Simulation summary

hexagonal LuGaO3 (space group P6_3cm, hexagonal) / PBE0 / electronic permittivity: 3.72 / lowest optical vibration at Γ: 77 cm⁻¹ / highest vibration at Γ, with the longitudinal shift: 728 cm⁻¹
β-Al2TiO5 (space group Cmcm, orthorhombic) / HSE06 / lattice thermal conductivity along b at 300 K by the Boltzmann equation in HSE06: 12.59 W/(m K) / lattice thermal conductivity along c at 300 K by the Boltzmann equation in HSE06: 11.34 W/(m K) / free path beyond which half of the heat is carried at 300 K by the Boltzmann equation in HSE06: 99.4 nm / mean lattice thermal conductivity with one isotope of each element at 300 K by the Boltzmann equation in HSE06: 11.46 W/(m K) / share of the heat-carrying phonons' scattering that is by four-phonon collisions at 300 K by the Boltzmann equation in HSE06: 10.0 % / lattice thermal conductivity in its best direction at 300 K by the Boltzmann equation in HSE06: 12.59 W/(m K) [expt.: thermal conductivity = 2 W/(m K) (tialite, ceramic, sintered at 1500 C, density only 2.9-3.0 g/cm3)]
orthorhombic Nd2Rh3Al9 (space group Cmcm, orthorhombic) / PBEsol / density: 5.91 g/cm³ / energy above competing phases: -82 meV/atom / states at Fermi level: 0.39 per eV per atom
tetragonal SrV4O9 (space group P4/n, tetragonal) / r2SCAN+DMFT at 600 K with no U on the anions / photon energy at which an insulator's absorption reaches 5 per μm by DMFT: 1.8 eV / solar absorptance of a 200 nm film by DMFT: 36.7 % / absorption coefficient at 633 nm by DMFT: 5.6 per μm / reflectance at 633 nm by DMFT: 14 % / gap of the paramagnet in DMFT's optics: 1.2 eV
NaNdBr4 (space group P-1) / r2SCAN+rVV10 / density: 4.45 g/cm³ / energy above competing phases: 30 meV/atom
monoclinic Ni2Mn3O8 (space group C2/m, monoclinic), temperature: 300, mass of: Ni, mass: 300.0 / Boltzmann equation in r2SCAN+U, with Ni's mass set to 300 (remark: without scattering by spins) / lattice thermal conductivity along b at 300 K by the Boltzmann equation in r2SCAN+U, with one element's mass changed: 19.28 W/(m K) / lattice thermal conductivity along c at 300 K by the Boltzmann equation in r2SCAN+U, with one element's mass changed: 22.17 W/(m K)
rhombohedral MgZr4C3 (space group R-3m, rhombohedral) / r2SCAN / ratio of the second-greatest to the greatest of the three principal plasma energies: 1 / share of sunlight that a flat surface absorbs: 48 % / transmittance of daylight through a film 200 nm thick: 0.00 % / plasmonic quality −ε1/ε2 at 555 nm: 0.00 / reflectance at 555 nm: 50 % / contrast of the reflectance between polarisations at 555 nm: 11 points
PmAg3Te3 (space group R-3) / HSE06 / formation energy: -0.7 eV/atom